Computed values

According to vdW-DF-cx, K3Cr2P3S12 in P21/c (remark: it relaxed far from the starting structure) has a lattice constant a of 9.689 Å, a lattice constant b of 12.003 Å, a lattice constant c of 19.237 Å and a cell angle β of 113.50 degrees.